Q: What does rev-vdW-DF2 give for HCOOH adsorbed on the Mo(321) surface precovered with 3.0 × 10^14 (CH3)3CN/cm² (slab area 1.67 × 10⁻¹⁴ cm² per cell) (remark: this method missed its lab check on clean surfaces; the layer rearranges into a lower form than its reference; the search may have missed a lower arrangement of the layer)?
A: The adsorption energy (negative if bound) is -1.41 eV.

Task: estimate the DFT (PBEsol) result for Ti randomly substituted for Al in Al (Fm-3m, cubic) (5.8 defects per 100 lattice sites).
Answer: density 2.90 g/cm³ and volume change from the perfect crystal with as many sites (uncertain by 0.5 points or more) -0.5 %

Task: estimate the r2SCAN+rVV10 result for the band of the skeletal bend at Hf bonded to five O (mixed with the Hf-O stretch of O bonded to C and two Hf; 2 modes per cell) at the reacting site after the step O-H* + Hf(OMe)4 → O-Hf(OMe)3* + MeOH on HfO2(-111) (monoclinic, hydroxylated, terminal OH 2.3/nm², bridging OH 2.3/nm²) (computational cell 1.3 nm² in area) (remark: such values missed their lab check in r2SCAN+rVV10; the product may have lower forms; less sure, as it couples to atoms that were held).
Answer: harmonic wavenumber of the band's lowest mode 326 cm-1, harmonic wavenumber of the band's highest mode 345 cm-1 and harmonic wavenumber (as seen by a field normal to the surface) 334 cm-1

Task: estimate the r2SCAN+rVV10 result for the reaction Si-N + H2 → Si-H + H-N of one molecule with one Si-N bond in amorphous Si4O5N2 (at one 1.84 Å bond picked for a low transition state and for a low product, with the attacked Si bonded to 3 O and 1 N, and the leaving N to 3 Si at angles of 110° and 142° to the bond, with the molecule beside it, before it reacts) (remark: a learned potential made the glass).
Answer: Bader charge of the attacked Si 3.19 e, Bader charge of the leaving N -2.26 e, Bader charge of the molecule's attacking H 0.03 e and Bader charge of the transferred H -0.04 e

Task: estimate the transition-state theory on PBEsol with r2SCAN+rVV10's prefactor result for a single Ag adatom on Ru(0001) under 1.5% of biaxial tension (remark: not checked against measurements; only a scale, as the barrier is under 3 kT).
Answer: rate per path of hopping in the easiest direction (100 °C) 9.4e+10 s⁻¹, rate per path of hopping in the easiest direction (250 °C) 1.9e+11 s⁻¹ and rate per path of hopping in the easiest direction (400 °C) 2.9e+11 s⁻¹

Task: estimate the PBEsol ΔSCF on r2SCAN+rVV10 geometries result for a surface O atom (bonded to H and 2 Al, and to Al of the adsorbate; donating 2 H bonds to O; 0.1 Å above the adsorbate-free surface's top heavy atom) beside the adsorbed product of the step O-AlEt2* + O3 → O-AlEt(CH2CH2-OOOH)* (earlier: AlEt3 monomer binds at O-H and loses Et as C2H6) on hydroxylated α-Al2O3(0001) slab carrying 15.3 bridging OH groups per square nanometer of surface (surface concentration Γ = 0.73 nm⁻²) (remark: its lab check passed, but had no case like this; the product may have lower forms).
Answer: core-level O 1s binding energy (from the vacuum level of the adsorbate-free surface, calibrated to one measured line) 535.84 eV and core-level O 1s binding-energy shift (relative to the substrate's own line) 1.50 eV

Q: What does rev-vdW-DF2 give for CH2CCH2 adsorbed on Hf/N-terminated HfN(100)?
A: The shortest bond from adsorbate C to surface Hf is 2.34 Å, the longest C-H bond length within the adsorbate is 1.11 Å and the C-C bond length within the adsorbate is 1.43 Å.

Task: estimate the r2SCAN meta-GGA result for a suspended (001)-oriented film, 1.14 nm in thickness, of TaP (I41md, tetragonal) (thickness: 8 atomic layers, termination: asymmetric (Ta on top), adsorbate: F (ordered, top side only), coverage: 9 atoms/nm²).
Answer: density of states at the Fermi level (per atom of the conductor) 0.312 states/(eV atom)

Task: estimate the HSE06 on r2SCAN geometries result for an O atom (bonded to 2 In, 1 Ga and 1 Zn; 2.78 Å from the defect) at an O vacancy holding one H (charge -1; as H on metal; the missing O was bonded to 1 Ga and 2 Zn; nearest metals Zn at 1.6 Å, Ga at 1.6 Å, Zn at 2.6 Å, Zn at 2.7 Å and Zn at 3.4 Å) in amorphous phase of In-Ga-Zn-O with 2:1:1 cation stoichiometry (remark: such values missed their lab check; a learned potential made the glass; it may ionize in a larger cell; metals trap two of the electrons, and in HSE06 such forms are almost never as stable as charge +1; the sign means little, as η is near 1).
Answer: quadrupole coupling C_Q of ¹⁷O -3.84 MHz

Q: What does r2SCAN meta-GGA give for an In atom (bonded to 6 O; 3.08 Å from the defect) at an O vacancy holding one H (charge -1; as H on metal; the missing O was bonded to 3 In; nearest metals In at 1.9 Å, In at 2.0 Å, In at 2.7 Å, Zn at 3.0 Å and Zn at 3.1 Å) in amorphous In-Zn oxide (In:Zn = 2:1) (remark: such values missed their lab check, which had only other elements; a learned potential made the glass; it may ionize in a larger cell; metals trap two of the electrons, and in HSE06 such forms are almost never as stable as charge +1)?
A: The quadrupole coupling C_Q of ¹¹⁵In is -224 MHz and the field-gradient asymmetry η is 0.67.

Task: estimate the r2SCAN on r2SCAN+rVV10 geometries result for the reaction Zn-O + HCl → Zn-Cl + H-O of one molecule with one Zn-O bond in amorphous Zn2SiO4 network (for one 1.87 Å Zn–O linkage taken as typical, its attacked Zn having 4 bonds to O and its outgoing O having 1 to Si and 2 to Zn, at 111° and 127° to the linkage) (remark: the same calculation in r2SCAN+rVV10 missed its lab check on reaction energies; a learned potential made the glass; other bonds change too; the search is unsure in glasses with a metal; the molecule falls apart with no barrier; the attacked bond doesn't fully break; includes a lasting rearrangement of the glass).
Answer: reaction energy (from the free gas and the empty glass, negative if favourable) 0.31 eV

Task: estimate the RPBE on r2SCAN geometries result for a recoiling B atom in BN (hexagonal BN structure, bonded to 3 N, 192-atom cell at 0 K, at r2SCAN+rVV10's lattice, kicked about 3° off [11-20], 33° from pointing at a bonded neighbour, on a line that passes 0.1 Å from the B atom 2.5 Å ahead, one trajectory after a recoil of 81 eV) (remark: not checked against measurements).
Answer: potential energy over the perfect crystal's (at the trajectory's highest frame) 55.48 eV

Q: What does HSE06 hybrid DFT give for a titanium interstitial in zircon-type HfSiO4 (remark: a lower state may be missing; a further charge may be stable; this method missed its lab check)?
A: The highest stable charge is 4 e and the lowest stable charge is -2 e.

Task: estimate the DFT-LDA result for a HfSSe/ZrS2 van der Waals bilayer in AbC BcA stacking, upper HfSSe layer with Se facing ZrS2, S facing vacuum and Hf in between (registry given bottom first, anions in caps, strained to a shared lattice constant a) (remark: not checked against measurements).
Answer: valence band maximum relative to the vacuum above -5.763 eV and conduction band minimum relative to the vacuum above -5.502 eV

Q: What does HISS give for a Si dangling bond back-bonded to three C atoms near the SiO2/4H-SiC(1-100) interface (0.2 Å into the 4H-SiC from interface 1, total charge 0, reaction: Si• + HF → Si-F + H) (remark: one path at one site in one model; not checked against measurements)?
A: The reaction energy from separated reactants to separated products is -0.55 eV.

Q: What does r2SCAN+rVV10 give for a C atom (in C4H12NSi; bonded to 3 H and C; one of 2 alike) of the adsorbed product of the step O-H* + SiH2(NEt2)2 → O-SiH2(NEt2)* + HNEt2 on hydroxylated ZnO(10-10) surface of wurtzite with 3.0 terminal OH, 3.0 bridging OH and 3.0 H2O molecules per nm² (surface concentration Γ = 0.75 nm⁻²) (remark: the product may have lower forms)?
A: The bond length C-H is 1.09 Å, the bond length C-C is 1.52 Å and the height above the adsorbate-free surface's top heavy atom is 3.2 Å.